First-principles data

Compound; Symmetry; System; Functional; Remark; Result
guanajuatite (Bi₂Se₃); -; +1.5% biaxial strain in the (001) plane; GFN1-xTB (tight binding); doubtful: it relaxed to a cell whose proportions differ from the given one's by over 8%; "E_strain 3.146 meV/atom; mean in-plane stress σ_∥ (positive = tensile) 1.294 GPa"
CaPdSe2O6; C2/c; -; WC; doubtful: it includes the strain energy of another functional's geometry; E_form -1.1 eV atom⁻¹